Simulation summary

compound, space group, system, functional, remark, result
the gas-phase dissociation P(NEt2)2(OH)⁺ → P(NEt2)(OH)⁺ + NEt2, -, -, ωB97M-V//ωB97X-D3(BJ), not checked against measurements, dissociation energy at 0 K 1.71 eV
the reactant complex of the gas-phase abstraction Ru(C2H5)Cp(CO)2 + Br → Ru(CH3CH)Cp(CO)2 + HBr, -, doublet, ωB97X-D3(BJ), -, C-H distance (bond that the reaction breaks) 1.10 Å; C-H Mayer bond order (bond that the reaction breaks) 0.94; Br-H distance (bond that the reaction forms) 5.39 Å; Br-H Mayer bond order (bond that the reaction forms) 0.00
MgF2(110) slab, -, "reaction Mg* + F* + CH3SH(g) → Mg(SCH3)* + HF(g) at a top Mg atom (originally bonded to 5 F), surface area of 1.58 nm² per cell", r2SCAN+rVV10, not checked against measurements, reaction energy of the ligand's uptake 1.31 eV
HfO2, Pca21, "N on O's site next to Sr on Hf's site, charge +1, at a 3-fold site of O, C1 symmetry, local vibrational mode: the only one", RPBE at r2SCAN's lattice, "its lab check passed, but had no case like this; the structure may be metastable in r2SCAN", harmonic wavenumber 913 cm-1
diamond cubic Si, "Fd-3m, #227", "nearest-neighbor N_Si–Se_Si pair, charge 0, spin 1/2, about C3v symmetry, nucleus: Si with 4 Si at 2.35 to 2.41 Å, 5.91 Å from the atom with the most spin, mean of 6 alike", PBEsol on HSE06 geometries, the cell is far too small for this state; sensitive to the k-mesh; the isotropic part lacks core polarization, isotropic ²⁹Si hyperfine coupling a -13.5 MHz; axial ²⁹Si hyperfine coupling b (A∥ = a + 2b) -0.47 MHz
β-Si3N4(0001) slab capped with 6.0 NH2/nm² and 6.0 NH/nm², -, "etch step (*N)SiF3 + HCl(g) + NH3(g) → *NH + NH3(g) + SiClF3(g) (HCl breaking the last Si-N back bond, with NH3 as the proton's relay; once the site has reacted with 2 HF), simulation cell of 1.50 nm²", HSE06-D3(BJ)//r2SCAN+rVV10, r2SCAN+rVV10 missed its lab check on barriers; a higher saddle may lie on the way; a proton is already shared or passed in the adsorbed state, "activation barrier (from the adsorbed state) 1.40 eV; overall barrier (largest rise from any state to a later one, desorption included) 1.65 eV"
zircon (ZrSiO4), -, "nearest-neighbor Va_O–H_i pair, charge -3, C1 symmetry, atom: the defect's H, with 1 Si, 2 Zr and 1 O as neighbours", r2SCAN meta-GGA, -, "on-site force constant (stiffest axis, with all other atoms held) 10.0 eV/Å²; on-site force constant (middle axis, with all other atoms held) 5.51 eV/Å²; on-site force constant (softest axis, with all other atoms held) 1.71 eV/Å²; harmonic zero-point energy with H less that with D 64 meV"
clean Al(111) surface, -, "band of the rock of CH3 bonded to Si (the 3rd highest in wavenumber of 3 such; one mode per cell) at the reacting site after the step SiMe3(NMe2) → SiMe3* + NMe2*, in-plane cell area of 1.1 nm²", DFT (PBEsol), such values missed their lab check in r2SCAN+rVV10; the product may have lower forms, harmonic wavenumber 639 cm-1